Computed values

DD-r2SCAN predicts that substitutional Lu on the Hf site paired with substitutional Ta on the Hf site in baddeleyite-type hafnium oxide (lowest formation energy configuration for each q) (remark: the supercell may bias an open shell's anisotropy; not checked against measurements) has a lowest of the three principal elastic dipole components, charge +1, Fermi level pinned to the VBM (positive = lattice dilation) of 0.4 eV, a P2 (principal elastic dipole components ordered P1 ≤ P2 ≤ P3, positive = expansive), q = +1, EF = E_VBM of 2.1 eV and a largest principal elastic dipole component, q = +1, Fermi level referenced to and set at the VBM (positive sign for lattice dilation) of 3.9 eV.

hybrid DFT (HSE06) predicts that substitutional Ga on the Si site paired with substitutional S on the O site in α-quartz silica [P3_221] (lowest formation energy configuration for each q) (remark: not checked against measurements) has a lowest of the three principal elastic dipole components, charge -1, Fermi level pinned to the VBM (positive = lattice dilation) of 1.9 eV, a P2 (principal elastic dipole components ordered P1 ≤ P2 ≤ P3, positive = expansive), q = -1, EF = E_VBM of 4.8 eV and a largest principal elastic dipole component, q = -1, Fermi level referenced to and set at the VBM (positive sign for lattice dilation) of 11.8 eV.

DD-r2SCAN gives substitutional Sr on the Hf site paired with substitutional Y on the Hf site in ordered Hf0.5Zr0.5O2 [Pc] (ordered alloy, lowest-energy configuration for each charge state) (remark: not checked against measurements) a lowest of the three principal elastic dipole components, charge -1, Fermi level pinned to the VBM (positive = lattice dilation) of 23.8 eV, a P2 (principal elastic dipole components ordered P1 ≤ P2 ≤ P3, positive = expansive), q = -1, EF = E_VBM of 28.9 eV and a largest principal elastic dipole component, q = -1, Fermi level referenced to and set at the VBM (positive sign for lattice dilation) of 34.1 eV.

DFT (r2SCAN) gives substitutional La on the Al site paired with substitutional Zr on the Al site in α-alumina [R-3c] (lowest formation energy configuration for each q) (remark: the supercell may bias an open shell's anisotropy; not checked against measurements) a lowest of the three principal elastic dipole components, charge -1, Fermi level pinned to the VBM (positive = lattice dilation) of 37.7 eV, a P2 (principal elastic dipole components ordered P1 ≤ P2 ≤ P3, positive = expansive), q = -1, EF = E_VBM of 58.8 eV and a largest principal elastic dipole component, q = -1, Fermi level referenced to and set at the VBM (positive sign for lattice dilation) of 68.6 eV.

DD-r2SCAN predicts that Ca on Ga's site next to Fe on Ga's site in wurtzite GaN [P63mc] (in its lowest form at each charge) (remark: not checked against measurements) has a lowest of the three principal elastic dipole components, charge -1, Fermi level pinned to the VBM (positive = lattice dilation) of 14.2 eV, a P2 (principal elastic dipole components ordered P1 ≤ P2 ≤ P3, positive = expansive), q = -1, EF = E_VBM of 16.4 eV and a largest principal elastic dipole component, q = -1, Fermi level referenced to and set at the VBM (positive sign for lattice dilation) of 16.8 eV.

hybrid DFT (HSE06) predicts that Zn on Y's site next to a vacancy of Y in cubic Y2O3 [Ia-3] (in the lowest form on its migration path) (remark: the pair may not be bound; a rival form or path lies close; not checked against measurements) has a lowest of the three principal elastic dipole components, charge -4, Fermi level pinned to the VBM (positive = lattice dilation) of 8.0 eV, a P2 (principal elastic dipole components ordered P1 ≤ P2 ≤ P3, positive = expansive), q = -4, EF = E_VBM of 12.0 eV and a largest principal elastic dipole component, q = -4, Fermi level referenced to and set at the VBM (positive sign for lattice dilation) of 19.5 eV.

DFT (r2SCAN) gives substitutional Mg on the Zr site paired with substitutional Mg on the Zr site in monoclinic zirconia (lowest formation energy configuration for each q) (remark: the pair may not be bound; not checked against measurements) a lowest of the three principal elastic dipole components, charge -4, Fermi level pinned to the VBM (positive = lattice dilation) of -3.5 eV, a P2 (principal elastic dipole components ordered P1 ≤ P2 ≤ P3, positive = expansive), q = -4, EF = E_VBM of 0.3 eV and a largest principal elastic dipole component, q = -4, Fermi level referenced to and set at the VBM (positive sign for lattice dilation) of 16.0 eV.

hybrid DFT (HSE06) gives substitutional S on the As site paired with interstitial H in gallium arsenide (GaAs) (lowest formation energy configuration for each q) a lowest eigenvalue of the elastic dipole tensor in charge state 0 (positive for lattice expansion) of 0.2 eV, an intermediate principal elastic dipole component, charge 0 (sign convention: positive = expansive) of 0.2 eV and a largest eigenvalue of the defect force-dipole tensor at charge 0 (positive when the defect expands the lattice) of 3.8 eV.

DD-r2SCAN predicts that substitutional In on the Sn site paired with substitutional Sb on the Sn site in rutile tin dioxide (lowest formation energy configuration for each q) (remark: the supercell may bias an open shell's anisotropy; not checked against measurements) has a lowest of the three principal elastic dipole components, charge +1, Fermi level pinned to the VBM (positive = lattice dilation) of -2.7 eV, a P2 (principal elastic dipole components ordered P1 ≤ P2 ≤ P3, positive = expansive), q = +1, EF = E_VBM of 4.3 eV and a largest principal elastic dipole component, q = +1, Fermi level referenced to and set at the VBM (positive sign for lattice dilation) of 8.4 eV.

hybrid DFT (HSE06) predicts that substitutional Be on the B site paired with a missing B atom in c-boron nitride (lowest formation energy configuration for each q) (remark: the pair may not be bound; not checked against measurements) has a lowest of the three principal elastic dipole components, charge -1, Fermi level pinned to the VBM (positive = lattice dilation) of 7.8 eV, a P2 (principal elastic dipole components ordered P1 ≤ P2 ≤ P3, positive = expansive), q = -1, EF = E_VBM of 11.2 eV and a largest principal elastic dipole component, q = -1, Fermi level referenced to and set at the VBM (positive sign for lattice dilation) of 11.9 eV.

DFT (r2SCAN) predicts that a substitutional In impurity paired with a substitutional Se impurity in silicon (Si) (lowest formation energy configuration for each q) has a lowest of the three principal elastic dipole components, charge +1, Fermi level pinned to the VBM (positive = lattice dilation) of 8.8 eV, a P2 (principal elastic dipole components ordered P1 ≤ P2 ≤ P3, positive = expansive), q = +1, EF = E_VBM of 10.3 eV and a largest principal elastic dipole component, q = +1, Fermi level referenced to and set at the VBM (positive sign for lattice dilation) of 10.3 eV.

HSEsol predicts that substitutional Na on the Mg site paired with substitutional Na on the Mg site in magnesium oxide (MgO) (lowest formation energy configuration for each q) (remark: the supercell may bias an open shell's anisotropy; not checked against measurements) has a lowest eigenvalue of the elastic dipole tensor in charge state 0 (positive for lattice expansion) of 6.0 eV, an intermediate principal elastic dipole component, charge 0 (sign convention: positive = expansive) of 13.2 eV and a largest eigenvalue of the defect force-dipole tensor at charge 0 (positive when the defect expands the lattice) of 16.4 eV.

DD-r2SCAN gives substitutional Rh on the Zn site in zinc oxide (ZnO) (lowest formation energy configuration for each q) (remark: not checked against measurements) a lowest of the three principal elastic dipole components, charge +2, Fermi level pinned to the VBM (positive = lattice dilation) of 5.4 eV, a P2 (principal elastic dipole components ordered P1 ≤ P2 ≤ P3, positive = expansive), q = +2, EF = E_VBM of 9.4 eV and a largest principal elastic dipole component, q = +2, Fermi level referenced to and set at the VBM (positive sign for lattice dilation) of 14.9 eV.

hybrid DFT (HSE06) predicts that substitutional N on the O site paired with substitutional Sn on the In site in bixbyite indium oxide [Ia-3] (lowest formation energy configuration for each q) (remark: the supercell may bias an open shell's anisotropy; not checked against measurements) has a lowest of the three principal elastic dipole components, charge +1, Fermi level pinned to the VBM (positive = lattice dilation) of -1.2 eV, a P2 (principal elastic dipole components ordered P1 ≤ P2 ≤ P3, positive = expansive), q = +1, EF = E_VBM of 0.2 eV and a largest principal elastic dipole component, q = +1, Fermi level referenced to and set at the VBM (positive sign for lattice dilation) of 2.0 eV.

hybrid DFT (HSE06) predicts that a substitutional S impurity paired with a substitutional Sn impurity in germanium (Ge) (lowest formation energy configuration for each q) has a lowest eigenvalue of the elastic dipole tensor in charge state 0 (positive for lattice expansion) of 0.2 eV, an intermediate principal elastic dipole component, charge 0 (sign convention: positive = expansive) of 2.5 eV and a largest eigenvalue of the defect force-dipole tensor at charge 0 (positive when the defect expands the lattice) of 13.5 eV.

DD-r2SCAN predicts that As on Si's site next to vanadium (V, which isn't a vacancy) on Si's site in 4H-SiC [P63mc] (in its lowest form at each charge) (remark: not checked against measurements) has a lowest eigenvalue of the elastic dipole tensor in charge state 0 (positive for lattice expansion) of 9.3 eV, an intermediate principal elastic dipole component, charge 0 (sign convention: positive = expansive) of 12.8 eV and a largest eigenvalue of the defect force-dipole tensor at charge 0 (positive when the defect expands the lattice) of 13.0 eV.

hybrid DFT (HSE06) predicts that substitutional S on the N site paired with a missing N atom in aluminum nitride (AlN) (lowest formation energy configuration for each q) (remark: not checked against measurements) has a lowest of the three principal elastic dipole components, charge +1, Fermi level pinned to the VBM (positive = lattice dilation) of 8.7 eV, a P2 (principal elastic dipole components ordered P1 ≤ P2 ≤ P3, positive = expansive), q = +1, EF = E_VBM of 14.3 eV and a largest principal elastic dipole component, q = +1, Fermi level referenced to and set at the VBM (positive sign for lattice dilation) of 23.0 eV.